GGA-PBEsol predicts that B20 GeRu (+1% strain applied along the [111] axis) (remark: without LO-TO splitting) has a highest phonon wavenumber at q = 0 (without LO–TO splitting) of 300 cm⁻¹. MACE-MPA-0 (machine-learned potential) predicts that monoclinic CN₃Ta₂Ti₂ in No. 6 has a Hill-averaged shear modulus GH of 111.8 GPa, a polycrystalline Young's modulus (Hill) of 297.4 GPa, a Poisson's ratio from the Hill-averaged bulk and shear moduli of 0.330, a polycrystalline longitudinal elastic wave velocity vl of 6.628 km/s, a polycrystalline transverse sound velocity of 3.336 km/s and a θD from elastic constants of 507.4 K.